LaBiO2Te (I4mm, no. 107) (300 K) was studied in DFT-r2SCAN, where its median mean free path of heat-carrying phonons equals 4.3 nm, its median phonon group velocity (heat-carrying modes) equals 1.8 km s⁻¹ and its thermal-conductivity-weighted median phonon lifetime equals 2.5 ps.
SrB2O4 (P21/c, no. 14) (600 K) was studied in DFT-r2SCAN, where its median mean free path of heat-carrying phonons equals 9.9 nm, its median phonon group velocity (heat-carrying modes) equals 3.1 km s⁻¹ and its thermal-conductivity-weighted median phonon lifetime equals 3.8 ps.
Within DFT-r2SCAN, Cu2Si2As3P (C2, no. 5) (300 K) is found to have a median mean free path of heat-carrying phonons of 98 nm, a median phonon group velocity (heat-carrying modes) of 2.4 km s⁻¹ and a thermal-conductivity-weighted median phonon lifetime of 33 ps.
Within r2SCAN+rVV10, KYS2 (R-3m, no. 166) (300 K) is found to have a median mean free path of heat-carrying phonons of 23 nm, a median phonon group velocity (heat-carrying modes) of 2.6 km s⁻¹ and a thermal-conductivity-weighted median phonon lifetime of 8.2 ps.
hexagonal BN (600 K) was studied in r2SCAN+rVV10, where its median mean free path of heat-carrying phonons equals 33 nm, its median phonon group velocity (heat-carrying modes) equals 11 km s⁻¹ and its thermal-conductivity-weighted median phonon lifetime equals 2.8 ps.
Within r2SCAN+rVV10, ZnInGaSe3S (P1, no. 1) (600 K) is found to have a median mean free path of heat-carrying phonons of 47 nm, a median phonon group velocity (heat-carrying modes) of 2.1 km s⁻¹ and a thermal-conductivity-weighted median phonon lifetime of 19 ps.
Within DFT-r2SCAN, Mg2CdO3 (Cc, no. 9) (300 K) is found to have a median mean free path of heat-carrying phonons of 140 nm, a median phonon group velocity (heat-carrying modes) of 3.2 km s⁻¹ and a thermal-conductivity-weighted median phonon lifetime of 41 ps.
YScTeO6 (P-31c, no. 163) (600 K) was studied in DFT-r2SCAN, where its median mean free path of heat-carrying phonons equals 24 nm, its median phonon group velocity (heat-carrying modes) equals 3.3 km s⁻¹ and its thermal-conductivity-weighted median phonon lifetime equals 6.4 ps.
Ca2Co3O8 (P-1, no. 2) (600 K) was studied in r2SCAN+U, where its median mean free path of heat-carrying phonons equals 25 nm, its median phonon group velocity (heat-carrying modes) equals 3.9 km s⁻¹ and its thermal-conductivity-weighted median phonon lifetime equals 5.5 ps.
GaN (P42/mnm, no. 136) (600 K) was studied in DFT-r2SCAN, where its median mean free path of heat-carrying phonons equals 230 nm, its median phonon group velocity (heat-carrying modes) equals 3.9 km s⁻¹ and its thermal-conductivity-weighted median phonon lifetime equals 48 ps.
α-V2O5 (Pmmn) (at 600 K) was studied in r2SCAN+rVV10, where its median mean free path of heat-carrying phonons equals 5.0 nm, its median phonon group velocity (heat-carrying modes) equals 3.3 km s⁻¹ and its thermal-conductivity-weighted median phonon lifetime equals 1.6 ps.
FeB2O4 (P-1, no. 2) (300 K) was studied in r2SCAN+U, where its median mean free path of heat-carrying phonons equals 26 nm, its median phonon group velocity (heat-carrying modes) equals 4.3 km s⁻¹ and its thermal-conductivity-weighted median phonon lifetime equals 5.6 ps.